1. Pt2Pd8Bi (space group C2/m): HSE06 hybrid DFT (remark: doubtful: it includes the strain energy of another functional's geometry) ΔH_f -0.20 eV atom⁻¹
2. MnGaB (space group Cmmm): HSE06 hybrid DFT calculated bandgap 0.00 eV
3. TaRu3Al2(110) surface (space group P4/mmm), 4.3 Å thick film: r2SCAN meta-GGA mean density of states in a window of roughly ±0.2 eV centred on E_F 1.139 states/eV per atom
4. Y2Sc8AlGaN12 (space group Cm): r2SCAN0 (remark: doubtful: it includes the strain energy of another functional's geometry) mixing enthalpy with respect to P3m1 YSc4GaN6 and P3m1 YSc4AlN6 0.140 meV atom⁻¹
5. Mg2SnGeN4 (space group Pc): DFT-LDA (remark: doubtful: it includes the strain energy of another functional's geometry) ΔH_f -0.75 eV atom⁻¹
6. Ag2RhBr6 (space group P-31m): rVV10 ΔH_f -0.61 eV atom⁻¹
7. Cu5Ge (space group Cmmm): HISS calculated bandgap 0.00 eV
8. WTiSiC3(11-20) surface (space group P3m1), 4.7 Å thick film: HSE06 hybrid DFT calculated E_g^dir 0.280 eV
9. Ti3TaNb2Ru6(10-10) surface (space group P-3m1), 11.4 Å thick film: HISS work function φ 3.71 eV
10. Y4SbP2Bi (space group P4/mmm): LAK mean density of states in a window of roughly ±0.4 eV centred on E_F 0.086 states/eV per atom
11. Ti2GaN(11-20) surface (space group R3m), 4.4 Å thick film: PET-OMat-S (machine-learned potential) surface energy γ 2.01 J m⁻²
12. NbPd, (100)-oriented film, ~9 Å thick, indexed on the ordered crystal's axes, outermost Nb replaced by V: HSE06 hybrid DFT (remark: doubtful) work function φ 3.91 eV